At the r2SCAN+rVV10 with HSE06 band edges level, the GeS(100) (Pnma)/WS2(0001) (P63/mmc) heterojunction shows a barrier height for holes going from GeS to WS2 of 0.347 eV and a barrier height for electrons going from WS2 to GeS of 0.532 eV.
At the r2SCAN+rVV10 with HSE06 band edges level, Pnma Ca2SiO4(110) on C2/c BiVO4(110) shows a barrier height for holes going from Ca2SiO4 to BiVO4 of 0.541 eV and a barrier height for electrons going from BiVO4 to Ca2SiO4 of 3.33 eV.
According to r2SCAN+rVV10 with HSE06 band edges, the BaTiO3(210) (P4mm)/SnSe(010) (Cmcm) heterojunction has a barrier height for holes going from BaTiO3 to SnSe of -2.87 eV and a barrier height for electrons going from SnSe to BaTiO3 of -0.0748 eV.
At the r2SCAN+rVV10 with HSE06 band edges level, the CaCd2P2(0001) (P-3m1)/InP(111)B (F-43m) heterojunction shows a barrier height for holes going from CaCd2P2 to InP of 0.829 eV and a barrier height for electrons going from InP to CaCd2P2 of 1.07 eV.
According to r2SCAN+rVV10 with HSE06 band edges, the CaSe(100) (Fm-3m)/BaTe3(001) (P-421m) heterojunction has a barrier height for holes going from CaSe to BaTe3 of 1.08 eV and a barrier height for electrons going from BaTe3 to CaSe of 2.54 eV.
At the r2SCAN+rVV10 with HSE06 band edges level, the BiFeO3(11-20) (R3c)/Sb2S3(100) (Pnma) heterojunction shows a barrier height for holes going from BiFeO3 to Sb2S3 of -1.20 eV and a barrier height for electrons going from Sb2S3 to BiFeO3 of 0.390 eV.
According to r2SCAN+rVV10 with HSE06 band edges, P-4m2 Ga2AsP(112) [zincblende (110)] on R-3m KErTe2(10-14) (remark: 4f levels left out) has a barrier height for holes going from Ga2AsP to KErTe2 of -0.0127 eV and a barrier height for electrons going from KErTe2 to Ga2AsP of 0.101 eV.
According to r2SCAN+rVV10 with HSE06 band edges, the RbNdS2(10-14) (R-3m)/SnO2(101) (P42/mnm) heterojunction (remark: 4f levels left out) has a barrier height for holes going from RbNdS2 to SnO2 of 2.02 eV and a barrier height for electrons going from SnO2 to RbNdS2 of 2.24 eV.
At the r2SCAN+rVV10 with HSE06 band edges level, the RbTmO2(10-14) (R-3m)/TiO2(101) (I41/amd) heterojunction (remark: 4f levels left out) shows a barrier height for holes going from RbTmO2 to TiO2 of 1.66 eV and a barrier height for electrons going from TiO2 to RbTmO2 of 3.18 eV.
At the r2SCAN+rVV10 with HSE06 band edges level, Fm-3m NaCl(100) on R-3m NaInS2(10-14) shows a barrier height for holes going from NaCl to NaInS2 of -1.95 eV and a barrier height for electrons going from NaInS2 to NaCl of 1.93 eV.
According to r2SCAN+rVV10 with HSE06 band edges, the Ca2Sn(001) (Pnma)/Ba2OTe(001) (P4/nmm) heterojunction has a barrier height for holes going from Ca2Sn to Ba2OTe of 2.70 eV and a barrier height for electrons going from Ba2OTe to Ca2Sn of 0.666 eV.
According to r2SCAN+rVV10 with HSE06 band edges, the SrHCl(001) (P4/nmm)/SrTiO3(100) (Pm-3m) heterojunction, lattice match 4 has a barrier height for holes going from SrHCl to SrTiO3 of -0.0598 eV and a barrier height for electrons going from SrTiO3 to SrHCl of 1.65 eV.